First-principles data

According to r²SCAN, the Mn-Ni-Pt compound MnNi2Pt3 (Cmmm) has a Mn 3d electron count per atom (filled states) of 5.5, an occupied Mn 3d band center relative to the Fermi level of -3.07 eV, a Ni 3d electron count per atom (filled states) of 8.7, an occupied Ni 3d band center relative to the Fermi level of -2.08 eV, a Pt 5d electron count per atom (filled states) of 9.0 and an occupied Pt 5d band center relative to the Fermi level of -3.64 eV.

According to r²SCAN, ytterbium oxyselenide (P-3m1) has an abs(m_spin) on Yb (SOC) of 0.74 Bohr magnetons and a spin contribution to the total magnetic moment with SOC of 1.60 μB per formula unit.

At the r²SCAN level, barium tellurite (P21/c) shows a conduction-band effective mass 14° off the bc-plane normal of 1.1 m0, a conduction-band effective mass at 14° from the c axis of 1.5 m0 and an electron m* (∥ b) of 4.6 m0.

According to r²SCAN, Y5BSe4 (I4/m) has a mean Bader effective charge QB of Y of 1.73 e, a mean Bader effective charge QB of B of -2.47 e and a mean Bader effective charge QB of Se of -1.54 e.

According to r²SCAN, the Y-Ni-Ga compound Y6Ni2Ga (Immm) has a density of states at the Fermi level of 0.87 per eV per atom.

According to r²SCAN, the Sc-Ti-Sn compound ScTi6Sn4 (R-3m) has a Sc 3d electron count per atom (filled states) of 1.9, an occupied Sc 3d band center relative to the Fermi level of -1.55 eV, a Ti 3d electron count per atom (filled states) of 2.9, an occupied Ti 3d band center relative to the Fermi level of -1.53 eV, a Sn 5s electron count per atom (filled states) of 1.4 and an occupied Sn 5s band center relative to the Fermi level of -7.98 eV.

According to r²SCAN, the 99Ru Mössbauer spectrum of LaRu3Si2 (P6/mmm) has a Ru Mössbauer shift δ (w.r.t. Ru metal) of -0.42 mm/s, a quadrupole coupling eQV_zz at the Ru site of 0.58 mm/s, a principal EFG component Vzz at the Ru site of 7.49 ×10²¹ V/m² and a Ru quadrupolar asymmetry parameter ηQ of 0.82.

At the r²SCAN level, the Sc-Ru-Ir compound Sc8RuIr2 (C2/m) shows a density of states at the Fermi level of 1.06 per eV per atom.

According to r²SCAN, the Hf-Pt-Zn compound HfPt5Zn4 (P4/mmm) has an intraband plasma frequency of 5.76 eV, an rms electron group velocity at EF of 6.94 ×10⁵ m/s, an electrical resistivity times electron MFP of 11.1 ×10⁻¹⁶ Ω m², a lowest plasma frequency ωp of 5.02 eV, a highest plasma frequency ωp in any direction of 6.10 eV and a figure of merit ρλ along the optimal transport axis of 9.20 ×10⁻¹⁶ Ω m².

According to HSE06, potassium tetrafluoromanganate(III) (P21/c) has a theoretical VBM–CBM gap of 3.7 eV.

At the r²SCAN level, the Zr-Pd-Pt-In compound ZrPdPtIn (F-43m) shows an optical absorption per unit volume of a small spherical particle in water between 400 and 700 nm of 16 μm²/μm³ and an optical absorption per unit volume of a small spherical particle in water between 700 and 1350 nm of 8.6 μm²/μm³.

At the HSE06 level, KLiBr2 (potassium lithium bromide) (Cmcm) shows a theoretical minimum direct energy gap of 5.64 eV and a theoretical SOC-corrected band gap of 5.55 eV.